DFT results

Within r2SCAN + SOC, electrons in NH4BeF3 (P21/c) is found to have a Seebeck coefficient at 300 K (doping 1e+18 per cm³) of -430 μV/K, a Seebeck coefficient at 300 K (doping 1e+19 per cm³) of -237 μV/K and a Seebeck coefficient at 300 K (doping 1e+20 per cm³) of -82 μV/K.

Within DFT (r2SCAN), InGaWO₆ (No. 163) is found to have a rms displacement at 298 K (In, c) of 0.065 Å, a rms displacement at 298 K (In, perpendicular to c) of 0.070 Å, a rms displacement at 298 K (Ga, c) of 0.088 Å, a rms displacement at 298 K (Ga, perpendicular to c) of 0.064 Å, a rms displacement at 298 K (W, c) of 0.071 Å and a rms displacement at 298 K (W, perpendicular to c) of 0.058 Å.

Within DFT (r2SCAN), cesium tetrafluoroarsenate(III) (No. 4) is found to have a strongest Raman line of 650 cm-1, a strongest Raman line percent of area of 25, a strongest Raman line efficiency of 31 ×10⁻⁹ per cm per sr, a total Raman efficiency of 120 ×10⁻⁹ per cm per sr and a mean electronic permittivity of 2.16.

AgIn4AlTe8 (P-42m) (at 600 K) was studied in r2SCAN+rVV10, where its cubic forces at classical thermal displacements percent of harmonic equals 29, its four phonon percent of heat carrying phonons scattering equals 30 and its tunnelling percent of conductivity equals 15.